Calculated properties

Crystal	Space group	Case	Method	Remark	Result
the gas-phase dissociative ionization e⁻ + Mo(MeCp)(CO) → Mo(CO)⁺ + MeCp + 2 e⁻	-	-	CCSD(T)//ωB97X-D3(BJ)	not checked against measurements; a large triples correction; a ground state's spin is unsure	0 K thermochemical threshold energy 10.61 eV
ScAl7N8	Cm	Ag on Al's site, an ordered alloy, on the 2a site with 4 N neighbours at a mean 1.91 Å	DD-RSH-CAM	-	d_min(Ag–N), q = +4 2.08 Å; silver displacement from the lattice site in the +4 charge state 0.73 Å; d_min(Ag–N), q = +1 2.15 Å; silver displacement from the lattice site in the +1 charge state 0.05 Å; d_min(Ag–N), q = 0 2.15 Å; silver displacement from the lattice site in the 0 charge state 0.14 Å
the gas-phase dissociative electron attachment e⁻ + YH(NMe2)2 → YH(NMe2) + NMe2⁻	-	-	B2GP-PLYP-D3(BJ)//ωB97X-D3(BJ)	not checked against measurements	0 K thermochemical threshold energy 3.27 eV
bare Rh(111)	-	Cl atom (bonded to Si, and to Rh of the surface; one of 2 alike) of intact adsorbed SiMe2Cl2, coverage 1.01 per nm²	RPBE ΔSCF on r²SCAN+rVV10 geometries	its lab check passed, but had no case like this; at best metastable, as a reacted form is lower	Cl 2p3/2 binding energy (referenced to the Fermi level, calibrated to one measured line) 200.09 eV
an O vacancy near the interface of ZrO2/SiO2 on Si(001)	-	4.7 Å into the amorphous ZrO2 from interface 3, the second interface of SiO2 with ZrO2, at a site bonded to 3 Zr	DFT-HSE06	one site in one model; one charge is only metastable; the glass itself may hold the carrier; not converged with the cell's size; this method missed its lab check	thermodynamic charge-state transition energy (0/-1) from the top of the silicon valence band 1.28 eV; E_CBM(Si) − ε(0/-1) -0.16 eV; E_t − E_v (0/-1), a-ZrO2 4.50 eV; energy from the 0/-1 transition level up to the amorphous ZrO2 CBM 0.56 eV; E_t − E_v (0/-1), a-SiO2 5.13 eV; energy from the 0/-1 transition level up to the amorphous SiO2 CBM 2.34 eV
the reaction MoO(Cp)* → Mo(Cp)* + O* on Mo(110)	-	-	harmonic transition-state theory on optB88-vdW//rev-vdW-DF2	the same calculation in rev-vdW-DF2 missed its lab check on barriers; an adsorbate's ring lies on the surface, and has nearly left its metal; the barrier may be too low, as DFT didn't follow the whole path	log10 k_b (s⁻¹ per site, unit coverages) at 300 °C 6.7
tetragonal copper dialuminide	#140	palladium atoms randomly occupying copper lattice sites, 11.9 defects per 100 lattice sites, i.e. 36% of the Cu sublattice	r²SCAN on PBEsol geometries	-	approximate relative contribution of copper to the PDOS at E_F 32 %; approximate relative contribution of aluminum to the PDOS at E_F 42 %; approximate relative contribution of palladium to the PDOS at E_F 26 %
4H-silicon carbide	#186	vanadium at the silicon position next to beryllium at the silicon position, 4H polytype, charge -2, spin 1/2, on the hexagonal site of Si and the quasi-cubic site of Si, about Cs symmetry, nucleus: Si with 4 C at 1.85 to 1.89 Å, 2.96 Å from the atom with the most spin, mean of 2 alike	r²SCAN on HSE06 geometries	-	Voronoi atomic spin population ρ 0.008 electrons